CuPt-ordered Ga$_{0.5}$Al$_{0.5}$As, (11-20)-oriented surface, 8.1 Å film / HSE06@PBE / ionization energy 5.52 eV